compound & case & method & remark & ionisation energy [eV] \\
\hline
InSe & nanosheet, +0.8% uniaxial strain along a shortest lattice vector & DFT-PBEsol & - & 5.99 \\
ScGeBiTe4 & nanosheet, +1% biaxial strain in its plane & DFT-HSE06 & doubtful & 6.24 \\